First-principles data

formula	space group	system	functional	remark	result	measured
Mo2IrRh intermetallic	Pmm2, no. 25	-	vdW-DF2	doubtful: it includes the strain energy of another functional's geometry	enthalpy of formation -0.11 eV per atom	-
Ag3HF2	P-3m1	-	DFT-PBEsol	-	enthalpy of formation -0.57 eV per atom	-
Lu2Hf2O5Se2	I4/mmm	on the lattice of La2Hf2O5Se2	DFT-r2SCAN	-	ε(0) 35.6	-
ordered MgCl0.5I1.5	Pm, no. 6	-	HSE06+D3	-	computed band gap 4.41 eV	-
scandium zirconium nitride ScZrN	P-6m2, no. 187	-	RPA@r2SCAN	-	enthalpy of formation -1.30 eV per atom	-
CsRbLi4BiSb	Pmm2, no. 25	at 4 GPa	DFT-r2SCAN	-	lowest optical-branch frequency at the BZ center (negative for an imaginary mode) 46.97 cm^-1	-
Cs2PdF3Cl	Amm2, no. 38	-	PET-MAD-S 1.6+D3(BJ) (machine-learned potential)	-	enthalpy of formation -2.23 eV per atom	-
BeZn3Te4	Pm	-	DFT-r2SCAN	-	average nearest-neighbor distance at the 4-coordinate Be site 2.498 Å	-
RuPtAl2 intermetallic	P4/mmm, no. 123	-	DFT-HSE06	-	density of states within about 0.2 eV of the Fermi energy 0.120 states/eV per atom; Voigt–Reuss–Hill shear modulus 131.9 GPa; VRH Young's modulus 330.9 GPa; stiffness matrix element C11 401.2 GPa; stiffness matrix element C12 142.7 GPa; stiffness matrix element C13 141.3 GPa	-
PtAg2Cu3 intermetallic	P2/m, no. 10	-	EAM (force field)	-	bulk modulus 120 GPa	-
potassium calcium magnesium arsenide K2CaMgAs2	P-4m2, no. 115	-	DFT-r2SCAN	-	ε(0) 11.8	-
chalcopyrite CuInS2	I-42d	+3% biaxial strain in the (001) plane	GW (G0W0@HSE06)	-	computed direct gap E_g,dir 0.964 eV	unstrained CuInS2 (tetragonal, I-42d): band gap = 1.5 eV (direct)
Sn2TiS3Se3	P3m1, no. 156	-	DFT (LDA)	doubtful: it includes the strain energy of another functional's geometry	enthalpy of formation -0.67 eV per atom	-
rock-salt AlN	-	-1% biaxial strain in the (111) plane	MEAM (force field)	-	strain energy E_s 3.919 meV atom⁻¹; average in-plane stress (tensile positive) -7.528 GPa	-
Pt2AgGa	Fmmm	-	DFT-PBEsol	-	density of states within about 0.4 eV of the Fermi energy 0.267 states/eV per atom; highest Γ-point phonon frequency of the simulation cell 211.7 cm^-1	-
orthorhombic ZnSiN2	-	-1% biaxial strain in the (001) plane	DFT-r2SCAN	-	largest Zn–ligand distance in the first coordination shell 2.041 Å; strain perpendicular to the (001) plane 0.465 %	-